DFT results

Formula & System & Method & Remark & Result \\
\hline
gaseous C2F2 & name: difluoroacetylene & ωB97X-D3(BJ) & - & zero-point vibrational energy (ZPVE) 0.379 eV; harmonic wavenumber of the lowest-frequency vibration 293 cm⁻¹; highest harmonic vibrational frequency 2585 cm⁻¹ \\
gaseous SrF2 & name: strontium difluoride & ωB97X-D3(BJ) & - & zero-point vibrational energy (ZPVE) 0.063 eV \\
gaseous AsO2Br⁺ & doublet, cation of: bromodioxoarsenic & ωB97X-D3(BJ) & - & zero-point vibrational energy (ZPVE) 0.175 eV \\
gaseous CCl2Br2⁺ & doublet, rearranged, cation of: dibromodichloromethane & ωB97X-D3(BJ) & the ion is at best metastable & zero-point vibrational energy (ZPVE) 0.235 eV; harmonic wavenumber of the lowest-frequency vibration 159 cm⁻¹; highest harmonic vibrational frequency 929 cm⁻¹ \\
gaseous Ti(SiMe3)Cl3⁺ & doublet, rearranged, cation of: trichloro(trimethylsilyl)titanium & ωB97X-D3(BJ) & - & zero-point vibrational energy (ZPVE) 3.191 eV \\
gaseous AlMe3(py)⁺ & doublet, cation of: trimethyl(pyridine)aluminium & ωB97X-D3(BJ) & - & zero-point vibrational energy (ZPVE) 5.386 eV \\
gaseous GeH3(SiMe3)⁺ & doublet, cation of: (trimethylsilyl)germane & ωB97X-D3(BJ) & - & zero-point vibrational energy (ZPVE) 3.635 eV \\
gaseous Co(O)H2 & name: dihydridooxocobalt & ωB97X-D3(BJ) & a species has a lower, rearranged form; the neutral has a lower form & zero-point vibrational energy (ZPVE) 0.435 eV \\
gaseous RhFCl⁻ & triplet, anion of: chlorofluororhodium & ωB97X-D3(BJ) & - & zero-point vibrational energy (ZPVE) 0.061 eV \\
gaseous Cr(acac)⁺ & quintet, cation of: (acetylacetonato)chromium & ωB97X-D3(BJ) & - & zero-point vibrational energy (ZPVE) 3.098 eV \\
gaseous AlPhCl2 & name: dichloro(phenyl)aluminium & ωB97X-D3(BJ) & - & zero-point vibrational energy (ZPVE) 2.589 eV \\
gaseous BEtCl2⁺ & doublet, cation of: dichloro(ethyl)borane & ωB97X-D3(BJ) & - & zero-point vibrational energy (ZPVE) 1.895 eV \\
gaseous GeN & name: germanium mononitride & ωB97X-D3(BJ) & - & zero-point vibrational energy (ZPVE) 0.057 eV; harmonic wavenumber (ω$_e$) 917 cm⁻¹ \\
gaseous SnCl3(StBu) & name: (tert-butanethiolato)trichlorotin & ωB97X-D3(BJ) & - & zero-point vibrational energy (ZPVE) 3.505 eV \\
gaseous YCl3(OH2) & name: aquatrichloroyttrium & ωB97X-D3(BJ) & - & zero-point vibrational energy (ZPVE) 0.757 eV; harmonic wavenumber of the lowest-frequency vibration 41 cm⁻¹; highest harmonic vibrational frequency 3892 cm⁻¹ \\
gaseous Si(nPr) & name: propylsilicon & ωB97X-D3(BJ) & - & zero-point vibrational energy (ZPVE) 2.529 eV \\